{"formula": "amorphous In-Zn oxide (In:Zn = 2:1)", "case": "O atom (bonded to 2 In and 1 Zn; to 2 In and 2 Zn without the defect; 3.46 Å from the defect) at interstitial H (charge -1; as a hydroxyl; nearest metals Zn at 2.4 Å, In at 2.5 Å, Zn at 2.6 Å, In at 2.8 Å and In at 3.1 Å)", "xc": "r2SCAN", "remark": "such values missed their lab check; a learned potential made the glass; metals trap two of the electrons, and in HSE06 such forms are almost never as stable as charge +1; includes a lasting rearrangement of the glass", "¹⁷O quadrupole coupling C_Q (eQV_zz/h) [MHz]": 3.94, "asymmetry parameter η of the electric field gradient tensor": 0.32}
{"formula": "Si substituting for Mo at the coincidence interface of tetragonal MoSi2(110) with Ti-terminated TiN(111)", "case": "one antisite atom per 0.71 nm², matched at 4:9 surface cells, rotated by 0.1°, TiN strained by 0.9% and 0.6%", "xc": "PBEsol", "remark": "not checked against measurements; an idealized interface, with no sites tried inside the TiN", "minimum segregation energy over all sites, relative to a substitutional site in bulk MoSi2 (negative if bound) [eV]": -3.46}
{"formula": "gallium nitride", "sg": "No. 186", "case": "selenium on the nitrogen sublattice at a threading mixed dislocation with b = 1/3⟨11-23⟩, Burgers vector 1/3⟨11-23⟩, line along [0001], glide plane (1-100), lowest core structure found, one defect per 10.4 Å of line", "xc": "dielectric-dependent r2SCAN hybrid on r2SCAN geometries", "remark": "the same calculation in r2SCAN missed its lab check in Si; may not be converged with the cell's size", "binding energy to the dislocation in charge state +1 (positive = attractive) [eV]": 2.79}
{"formula": "bixbyite In2O3", "sg": "Ia-3", "case": "Na on In's site, C2-symmetric In site, charge -2, no free-carrier scattering", "xc": "HSE06 (partly with r2SCAN force constants) + T-matrix and Boltzmann transport", "remark": "the same calculation in r2SCAN missed its lab check on dopants that give free carriers; the defect's scattering is probably a little low; the change in the bonds probably reaches beyond the atoms calculated", "lattice thermal conductivity at 300 K for a defect concentration of 1 × 10¹⁷ cm⁻³ [W/m·K]": 12.8, "300 K lattice thermal conductivity at a defect density of 1E18 cm-3 [W/m·K]": 12.7, "lattice heat conductivity for 1 × 10¹⁹ defects per cubic centimeter at 300 K [W/m·K]": 12.6, "lattice heat conductivity for 1 × 10²⁰ defects per cubic centimetre at 300 K [W/m·K]": 11.7, "κL at 300 K with 1 × 10²¹ defects/cm³ [W/m·K]": 8.17}
{"formula": "gas-phase dissociation TeCl(NHtBu) → Te(NHtBu) + Cl", "xc": "CCSD(T)//ωB97X-D3(BJ)", "remark": "not checked against measurements", "bond dissociation energy D_0 [eV]": 2.75}
{"formula": "CH3OH(ads) → CH3O(ads) + H(ads) on acetylacetonate-covered Rh(111) (1.3 ligands/nm²)", "case": "1.57 nm² cell, acac: acetylacetonate", "xc": "optB88-vdW//rev-vdW-DF2", "remark": "the same calculation in rev-vdW-DF2 missed its lab check on clean surfaces' barriers; any barrier to entering the layer is left out", "transition-state energy relative to the gas-phase reactant [eV]": 0.06}
{"formula": "HfZrO4", "sg": "Pc", "case": "C on O's site next to Ti on Hf's site, polar orthorhombic phase, Hf and Zr in alternate (001) planes, charge -1, spin 1/2, on the O site with 2 Hf and 1 Zr at a mean 2.11 Å, about C1 symmetry, nucleus: C with 1 Ti at 1.90 Å, 1 Hf at 2.25 Å and 1 Zr at 2.27 Å, part of the defect and with the most spin", "xc": "DD-PBE0 on HSE06 geometries", "remark": "this charge is never the stable one", "isotropic HFCC for ¹³C [MHz]": 34.0, "axial component b of the carbon-13 hyperfine tensor (A∥ = a + 2b) [MHz]": 52.0, "atomic spin population (Voronoi partitioning) [electrons]": 0.666}
{"formula": "elementary step SiI3CH3* → CH3* + SiI3* over the Si termination of hexagonal MoSi2(10-11)", "xc": "harmonic transition-state theory on RPBE//rev-vdW-DF2", "log10 of the reactive sticking probability at 300 °C": -21.0}
{"formula": "(010)-oriented monoclinic ZrO2 between two (001)-oriented TiN electrodes", "case": "added O atom (bonded to 5 Ti at 2.09 to 2.33 Å; in the electrode's outer plane) at O on N's site (in the electrode's outer plane) in a stack", "xc": "r2SCAN ΔSCF", "remark": "atoms' shifts narrowly missed their lab check; one small model of the interface; the stack has a lower, rebuilt form; the stack's own moments are left out; the oxide's binding energies are probably too high", "Fermi-level-referenced O 1s binding energy (calibrated with one measured line) [eV]": 530.71}
{"formula": "zinc-blende aluminum phosphide", "sg": "No. 216", "case": "Au_Al", "xc": "HSE06", "shortest Au–P bond length, q = +1 [Å]": 2.39, "Au dopant offset from the lattice site at q = +1 [Å]": 0.14, "shortest Au–P bond length, q = -1 [Å]": 2.41, "Au dopant offset from the lattice site at q = -1 [Å]": 0.09, "shortest Au–P bond length, q = -2 [Å]": 2.39, "Au dopant offset from the lattice site at q = -2 [Å]": 0.09}
{"formula": "amorphous In-Ga-Zn oxide (In:Ga:Zn = 1:1:2)", "case": "hydroxyl's O at interstitial H (charge -1; with two electrons trapped on metals)", "xc": "r2SCAN ΔSCF", "remark": "a learned potential made the glass; most sites may ionize in a larger cell; some sites aren't minima in HSE06; most sites include a lasting rearrangement of the glass; most sites are probably less stable than at charge +1", "1σ width of the O 1s core-level shift (CLS) distribution for 33 sites [eV]": 0.43}
{"formula": "free-standing (101)-oriented anatase TiO2 film (I41/amd, 6 cation layers thick)", "case": "2×1 cell, bare, doped with 2 Sc for Ti and 1 O vacancy per 39 Å² cell, dopants in the second cation layer", "xc": "r2SCAN+rVV10", "remark": "this method missed its lab check", "segregation energy relative to the film centre, negative if favourable [eV per Sc]": 0.031}
{"formula": "(0001) surface of β-Si3N4 covered by 6.0 NH2 and 6.0 NH per nm²", "case": "reaction CoCp(CO)2 → Co(C5H5)(CO)* + CO (neutral ligand's displacement), 1.50 nm² cell", "xc": "HSE06-D3(BJ)//r2SCAN+rVV10", "remark": "not checked against measurements", "adsorption energy before reaction (negative if bound) [eV]": -0.58, "energy of the separated products relative to the separated reactants [eV]": 0.64, "product-complex energy relative to the separated reactants (products adsorbed, not yet desorbed) [eV]": 0.41, "desorption energy of the gaseous product [eV]": 0.23}
{"formula": "free-standing h-BN monolayer with one B vacancy and one Mn adatom, at 2% biaxial tensile strain", "xc": "RPBE on r2SCAN+rVV10 geometries", "remark": "the same calculation in r2SCAN+rVV10 missed its lab check", "relative energy of the deepest site (zero: adatom on pristine sheet) [eV]": -7.67, "ΔETS for passing through the sheet (ref. adatom on pristine sheet) [eV]": -7.11}
{"formula": "hafnon (hafnium silicate)", "case": "N_O–N_O complex, charge -1, spin 1/2, about C1 symmetry, nucleus: N with 1 Si at 1.70 Å and 2 Hf at 2.14 to 2.24 Å, part of the defect and with the most spin", "xc": "DD-PBE0 on HSE06 geometries", "remark": "this charge is never the stable one", "isotropic hyperfine parameter A_iso of ¹⁴N [MHz]": 22.3, "axial part b of the ¹⁴N hyperfine interaction (A∥ = a_iso + 2b) [MHz]": 35.3, "¹⁴N nuclear quadrupole coupling constant [MHz]": 5.44, "atomic spin population (Voronoi partitioning) [electrons]": 0.772}
{"formula": "potassium tantalate", "sg": "No. 221", "case": "cubic perovskite structure, in tension along [111], other stresses relaxed", "xc": "r2SCAN", "remark": "run without spin, though a magnetic state lies lower at the highest stress; past the first instability in r2SCAN", "volumetric strain at a tensile strain of 45% [%]": 27.0, "volumetric strain at a tensile strain of 47.5% [%]": 28.8, "volumetric strain at a tensile strain of 50% [%]": 30.7, "volumetric strain at a tensile strain of 52.5% [%]": 32.6, "volumetric strain at a tensile strain of 55% [%]": 34.4, "volumetric strain at a tensile strain of 57.5% [%]": 35.8}
{"formula": "α-quartz GeO2", "sg": "P3121", "case": "Hf on Ge's site next to Si on Ge's site, charge 0, atom: Hf with 4 O at 1.94 Å, part of the defect", "xc": "r2SCAN ΔSCF", "remark": "such values missed their lab check, which had only other elements; the frozen core may make Hf's shifts 10 to 20% too large", "ΔEB(Hf 4f) relative to Hf_Ge (q = 0) [eV]": 0.06, "Hf 4f initial-state CLS vs. Hf_Ge (q = 0) [eV]": 0.02, "final-state contribution to the Hf 4f core-level shift relative to Hf on the Ge site in charge state 0 [eV]": 0.04}
{"formula": "Zr_1 on Os(0001)", "xc": "PBEsol", "remark": "the same calculation in r2SCAN+rVV10 missed its lab check on metal adatoms", "adatom binding energy relative to the free atom (negative = bound) [eV]": -7.977}
{"formula": "a 5-atom Fe cluster on Ta(110)", "case": "lowest form found, unreacted with the surface", "xc": "r2SCAN+rVV10", "remark": "this method missed its lab check", "energy released per atom when isolated adatoms aggregate into the cluster (positive if exothermic) [eV]": 0.20, "adatom detachment energy (one atom, final state an isolated adatom) [eV]": 0.29, "formation energy per atom relative to the bulk metal [eV]": 0.32, "cohesive energy per atom of the adsorbed cluster, including its bonding to the surface, vs. free atoms (positive = bound) [eV]": 4.56, "binding energy relative to separate adsorbed clusters of 3 and 2 atoms (positive if bound) [eV]": 0.35}
{"formula": "low quartz (silica)", "case": "P_Si–C_O complex, net spin 2 μB at charge +1 and 1 μB at charge 0", "xc": "HSE06", "charge-state transition level (+1/0) referenced to the VBM [eV]": 3.24, "charge-state transition level (+1/0) under the CBM [eV]": 4.58}
{"formula": "Al3Os2", "sg": "No. 139", "case": "isolated 1.1 nm thick (110) slab, 5 atomic layers, 300 K, current along [1-1-1]", "xc": "RPBE on rescaled r2SCAN geometries", "remark": "not checked against measurements", "Sharvin conductance per unit width [G₀/nm]": 6.91, "area-normalized ballistic conductance [×10¹⁵ S/m²]": 0.482, "Sharvin conductance per unit area relative to the bulk value": 1.61, "σ/σ_bulk (same constant τ)": 1.23}
{"formula": "P21/c monoclinic phase of HfO2 with Ag dopants at 6.25% of cation sites and charge-neutralizing O vacancies at 4.69% of sites", "case": "stress-free, one quasi-random Hf30Ag2O61 cell", "xc": "r2SCAN", "average low-frequency dielectric constant at constant strain": 17.1, "lowest principal low-frequency permittivity at constant strain, electronic plus ionic": 14.7, "ε2^S (static, ε1^S ≤ ε2^S ≤ ε3^S, principal values)": 17.9, "largest principal low-frequency dielectric constant, clamped (fixed strain)": 18.6}
{"formula": "amorphous SiO2 on amorphous InGaZnO4", "case": "Ga atom (bonded to 4 O at 1.78 to 1.93 Å; 4.3 Å from the defect's centre; 1.1 Å into the amorphous InGaZnO4 from the interface) at C on O's site with added H (charge +5; 5.2 Å into the amorphous InGaZnO4 from the interface) in a stack", "xc": "r2SCAN ΔSCF on HSE06 geometries", "remark": "atoms' shifts narrowly missed their lab check; one small model of the interface; includes a wider rearrangement of the stack; an unsure alignment; atoms move off their sites", "Ga 2p core-level shift relative to the same atom in the defect-free structure [eV]": 0.65}
{"formula": "SiCl4(ad) → SiCl3(ad) + Cl(ad) on NiSi(111) (Ni/Si-terminated) with dmap precoverage 1.9 nm⁻²", "case": "1.54 nm² cell, dmap: 1-dimethylamino-2-propoxide", "xc": "r2SCAN+rVV10//rev-vdW-DF2", "remark": "the same calculation in rev-vdW-DF2 missed its lab check on clean surfaces' barriers; the layer has a lower arrangement that the search missed; DFT didn't follow the whole path", "forward barrier Ea,fwd, referenced to the adsorbed reactant [eV]": 0.28, "transition-state energy relative to the gas-phase reactant [eV]": -0.18}
{"formula": "InAlP2:C (P-4m2, [C] = 3.4×10²⁰ cm⁻³, 3.12% of In sites)", "case": "ordered alloy, periodic array of neutral dopants, at the undoped r2SCAN lattice, site symmetry m, no spin-orbit coupling", "xc": "r2SCAN", "remark": "not checked against measurements; another form is close in energy, and other methods may prefer it", "theoretical first moment of the lowest majority-spin in-gap impurity band above the VBM [eV]": 0.32, "theoretical bottom of the lowest-lying majority-spin impurity band within the bandgap, relative to the VBM [eV]": 0.25, "theoretical upper edge of the lowest majority-spin in-gap impurity band above the VBM [eV]": 0.35, "fractional occupation of the lowest-energy majority-spin impurity band in the gap [%]": 100, "C contribution to the lowest impurity band within the band gap, majority-spin channel [%]": 30, "fraction on the neighbours of C of the lowest majority-spin impurity band in the gap [%]": 30}
{"formula": "amorphous SiO2 between TiN(001) electrodes with 1.7 more O per nm²", "case": "Ti atom (bonded to 5 N at 2.06 to 2.15 Å and 1 O at 2.12 Å; bonded to the added O; 2.2 Å into the electrode from the electrode's outer plane) at O on N's site (in the electrode's outer plane) in a stack", "xc": "LAK ΔSCF on r2SCAN geometries", "remark": "atoms' shifts narrowly missed their lab check; one small model of the interface", "Fermi-level-referenced Ti 2p3/2 binding energy (calibrated with one measured line) [eV]": 455.15, "Ti 2p BE shift vs. the mean BE inside the defect-free electrode [eV]": 0.18}
{"formula": "aqueous reaction of HF with Si(NH2)2(OH)–NHSiH3 (a molecular model of silicon nitride) to cleave the Si–N linkage", "case": "2 further explicit waters, etchant at 1 mol/L, associative path", "xc": "LC-ωPBE-D3(BJ)/SMD//B3LYP-D4", "remark": "this method missed its lab check", "free energy ΔG of the fourth reaction intermediate referenced to infinitely separated reactants (adduct, 25 °C) [kJ/mol]": -63.1, "Gibbs free energy of the fifth intermediate (adduct) relative to the separated reactants at 25 °C [kJ/mol]": -17.6, "ΔG_TS6 relative to the separated reactants, H-transfer step, 25 °C [kJ/mol]": -17.2, "Gibbs free energy of intermediate 6 (adduct) relative to the separated reactants at 25 °C [kJ/mol]": -24.9, "Gibbs free energy of the Si–N-cleavage TS7 relative to the free reactants at 25 °C [kJ/mol]": -13.5, "Gibbs energy ΔG of the post-reactive complex relative to the reactants at infinite separation (25 °C) [kJ/mol]": -71.2}
{"formula": "adsorbate-free AlAs(110)", "case": "reaction Sb(CH3)3(g) → Sb(CH3)2* + CH3* (dissociative adsorption; Sb(CH3)2 goes to the As atom and CH3 to the Al atom) at two bonded surface atoms (bare Al and bare As), 1.36 nm² cell", "xc": "r2SCAN+rVV10", "remark": "so low a frequency is only rough", "lower bound on the imaginary frequency of the transition state [cm^-1]": 163}
{"formula": "gas-phase dissociation Cu(MeCp)2⁻ → Cu(MeCp)⁻ + MeCp", "xc": "ωB97M-V//ωB97X-D3(BJ)", "remark": "not checked against measurements", "dissociation energy at 0 K [eV]": 3.31}
{"formula": "Ni", "sg": "Fm-3m", "case": "free-standing 1.84 nm thick (110) film, 15 atomic layers, 300 K, current along [1-10]", "xc": "RPBE on rescaled PBEsol geometries", "remark": "not checked against measurements", "Sharvin conductance per unit width [G₀/nm]": 35.6, "area-normalized ballistic conductance [×10¹⁵ S/m²]": 1.47, "Sharvin conductance per unit area relative to the bulk value": 0.841, "σ/σ_bulk (same constant τ)": 0.832, "majority-spin ballistic conductance fraction G_maj/(G_maj + G_min) [%]": 33}
{"formula": "5-atom Pd cluster on the Al(111) surface", "case": "lowest form found, unreacted with the surface", "xc": "r2SCAN+rVV10", "remark": "this method missed its lab check; a larger cell may hold a lower, longer shape; rests on an intact structure that is metastable against reacting with the surface", "energy released per atom when isolated adatoms aggregate into the cluster (positive if exothermic) [eV]": 0.22, "adatom detachment energy (one atom, final state an isolated adatom) [eV]": 0.33, "cohesive energy per atom of the adsorbed cluster, including its bonding to the surface, vs. free atoms (positive = bound) [eV]": 4.81, "binding energy relative to separate adsorbed clusters of 3 and 2 atoms (positive if bound) [eV]": 0.45}
{"formula": "monoclinic hafnium oxide", "sg": "No. 14", "case": "Ti_Hf–Sn_Hf complex, charge -1, spin 1/2, about C1 symmetry, nucleus: O with 3 Hf at 2.11 to 2.22 Å and 1 Ti at 2.19 Å, 2.19 Å from the atom with the most spin", "xc": "r2SCAN on HSE06 geometries", "atomic spin population (Voronoi partitioning) [electrons]": 0.015}